First-principles data

When Cl6 Cs1 Hg1 V1 (C2) is calculated with r2SCAN+U+rVV10, the net spin moment is 0.0 Bohr magnetons per atom.